{"compound": "MgCa2NP", "space_group": "P4/mmm", "method": "DFT-r2SCAN", "formation energy per atom [eV atom⁻¹]": -1.11}
{"compound": "In3Te4", "space_group": "R-3m", "system": "-0.5% biaxial strain in the (0001) plane", "method": "rVV10", "calculated band gap [eV]": 0.00}
{"compound": "W3V2", "space_group": "R-3m", "method": "MACE-MPA-0 (machine-learned potential)", "formation energy per atom [eV atom⁻¹]": -0.10}
{"compound": "Sn3Ga3Au2CuZr3", "space_group": "P-1", "method": "optB88-vdW", "remark": "doubtful: it includes the strain energy of another functional's geometry", "excess enthalpy over a mechanical mixture of Pmmm ZrAuGaSn and Pmmm ZrCuGaSn [meV atom⁻¹]": 3.086}
{"compound": "BeLi2SiTe4", "space_group": "I-4", "method": "DFT-HSE06", "formation energy per atom [eV atom⁻¹]": -0.61}
{"compound": "Sn4HfS6Se4", "space_group": "P3m1", "system": "-0.75% biaxial strain in the (0001) plane", "method": "rVV10", "remark": "without LO-TO splitting", "highest-frequency Γ mode without LO–TO splitting [cm-1]": 326}
{"compound": "Sr2Mg2Au2SiGe3", "space_group": "C2", "method": "HSE12+SOC", "calculated band gap [eV]": 0.00}
{"compound": "PbFe3Sb2", "space_group": "P-6m2", "method": "BEEF-vdW", "cell volume per atom [Å³ per atom]": 19.8}